Computed values

MEAM (force field) gives L12 Fe₃Pt (#221) (+3% biaxial strain in the (111) plane) a lowest optical phonon at the zone centre (negative if imaginary) of 130.1 cm⁻¹.

r²SCAN gives CuAl4InO8 (R3m) a lowest optical phonon at the zone centre (negative if imaginary) of 86.30 cm⁻¹.

rVV10 gives MnGe₂I₆ (#12) a lowest optical phonon at the zone centre (negative if imaginary) of 35.59 cm⁻¹.

GGA-PBEsol gives CaCuGeH (#129) a lowest optical phonon at the zone centre (negative if imaginary) of 59.67 cm⁻¹, a resistivity from phonons at 300 K (in the basal plane) of 27.11 μΩ cm, a resistivity from phonons at 300 K (along c) of 222.7 μΩ cm, an electron-phonon coupling constant λ of 0.830 and an electrons' mean free path at 300 K of 3.634 nm.